Calculated properties

Compound & Space group & System & Theory & Remark & Result \\
\hline
As2O3 & C2, no. 5 & 2D slab, N = 3 layers & DFT-LDA & - & harmonic average of the effective mass of holes over crystal directions 1.032 mₑ \\
V2CdCl6 & C2/m, no. 12 & 2D slab, 1 monolayer & r2SCAN+rVV10 & not the ground state; doubtful & harmonic average of the effective mass of holes over crystal directions 4.243 mₑ \\
Ga5PAs3Sb & Imm2, no. 44 & - & SCAN+rVV10 & - & harmonic average of the effective mass of holes over crystal directions 0.086 mₑ \\
HfPt2S3Se3 & Cm, no. 8 & - & vdW-DF-C09 & - & harmonic average of the effective mass of holes over crystal directions 0.319 mₑ \\
Sn3Pt2S10 & C2/m & sheet, 2 layers & r2SCAN+rVV10 & - & harmonic average of the effective mass of holes over crystal directions 1.338 mₑ \\
CuZn2P2O8 & P-1, no. 2 & - & BEEF-vdW & - & harmonic average of the effective mass of holes over crystal directions 2.700 mₑ; highest spin moment of any atom 0.617 Bohr magnetons \\
SrSiAs2 & I-42d, no. 122 & - & MS2 & - & harmonic average of the effective mass of holes over crystal directions 0.317 mₑ \\
ScPoBr & Pmmn & - & BEEF-vdW & doubtful & harmonic average of the effective mass of holes over crystal directions 0.322 mₑ \\
PoHgSe2 & C2/m & sheet, 2 layers & rVV10 & - & harmonic average of the effective mass of holes over crystal directions 0.378 mₑ \\
Hf2ZrS3Se3 & P31m & sheet, 1 layer & mTASK & - & harmonic average of the effective mass of holes over crystal directions 0.254 mₑ \\
ZnCN2 & I-42d & - & HSE06 hybrid DFT & doubtful & harmonic average of the effective mass of holes over crystal directions 2.046 mₑ \\
SrS3 & P-421m, no. 113 & - & r2SCAN+D4 & - & harmonic average of the effective mass of holes over crystal directions 1.280 mₑ \\
ZrRhAs & F-43m, no. 216 & - & r2SCAN meta-GGA & - & harmonic average of the effective mass of holes over crystal directions 0.333 mₑ \\
NiPt3O8 & P-3m1, no. 164 & - & rev-vdW-DF2 & - & harmonic average of the effective mass of holes over crystal directions 2.427 mₑ; maximum zone-centre vibrational frequency of the computational cell 591.5 cm^-1; mixing enthalpy with respect to P-3m1 NiO2 and P-3m1 PtO2 15.59 meV/atom \\
ordered Hf0.2Zr0.8Se2 & C2/m, no. 12 & - & r2SCAN+D3(BJ)-ATM & - & harmonic average of the effective mass of holes over crystal directions 0.561 mₑ \\
Y2Ge3N4O3 & P-421m, no. 113 & - & r2SCAN+D3(BJ) & - & harmonic average of the effective mass of holes over crystal directions 1.843 mₑ \\
RbAlSe2 & Ama2, no. 40 & - & GGA-PBEsol & doubtful & harmonic average of the effective mass of holes over crystal directions 1.558 mₑ \\
MgAg2SnTe2Se2 & Fmm2 & - & LAK & doubtful & harmonic average of the effective mass of holes over crystal directions 0.559 mₑ \\
Al3InGe4O14 & R-3m, no. 166 & - & r2SCAN meta-GGA & doubtful & harmonic average of the effective mass of holes over crystal directions 1.059 mₑ \\
CrS2 & R3m, no. 160 & 2D slab, 1 monolayer & rMGGAC & doubtful & harmonic average of the effective mass of holes over crystal directions 0.870 mₑ \\
SnGe2Se2Te & Cmc21, no. 36 & - & GGA-PBEsol & - & harmonic average of the effective mass of holes over crystal directions 0.075 mₑ; Voigt–Reuss–Hill shear modulus 19.88 GPa; Young's modulus (Voigt–Reuss–Hill average) 49.70 GPa; Poisson's ratio (Hill) 0.250; longitudinal sound velocity vl (polycrystalline) 3.218 km s⁻¹ \\
Ba8Pd4Te3S & C2/m & - & r2SCAN meta-GGA & - & harmonic average of the effective mass of holes over crystal directions 0.327 mₑ; mixing enthalpy with respect to Imma Ba2PdS and Imma Ba2PdTe 23.64 meV/atom \\
Pb3S2Te & C2/c, no. 15 & - & r2SCAN meta-GGA & doubtful & harmonic average of the effective mass of holes over crystal directions 0.150 mₑ \\
MgVI4 & P2/m & - & rVV10 & - & harmonic average of the effective mass of holes over crystal directions 2.498 mₑ; Voigt–Reuss–Hill shear modulus 11.67 GPa; Young's modulus (Voigt–Reuss–Hill average) 29.71 GPa; highest spin moment of any atom 2.741 Bohr magnetons; Poisson's ratio (Hill) 0.273 \\
Mg2CdZnO4 & Cm & - & GGA-PBEsol & doubtful & harmonic average of the effective mass of holes over crystal directions 0.751 mₑ \\
K2VCl3F & Immm & - & LDA+U & not the ground state & harmonic average of the effective mass of holes over crystal directions 2.452 mₑ; highest spin moment of any atom 2.788 Bohr magnetons \\
ordered WSe0.5Te1.5 & P2/m, no. 10 & 2D slab, N = 2 layers & r2SCAN+rVV10 & - & harmonic average of the effective mass of holes over crystal directions 2.122 mₑ \\
ZrTeS4 & P2/m & sheet, 1 layer & HISS+SOC & doubtful & harmonic average of the effective mass of holes over crystal directions 0.316 mₑ \\
Si2Te2I & P-1 & - & DFT-LDA & - & harmonic average of the effective mass of holes over crystal directions 0.517 mₑ \\
Pb8S2TeSe5 & I4/mmm, no. 139 & - & r2SCAN meta-GGA & - & harmonic average of the effective mass of holes over crystal directions 0.149 mₑ; mixing enthalpy with respect to P4/mmm Pb4STe3 and P4/mmm Pb4SSe3 8.230 meV/atom \\
WSSe & Pnma, no. 62 & 2D slab, N = 3 layers & rVV10 & - & harmonic average of the effective mass of holes over crystal directions 0.866 mₑ \\
BaTa2S6 & C2/m, no. 12 & - & HSE06 hybrid DFT & - & harmonic average of the effective mass of holes over crystal directions 0.592 mₑ \\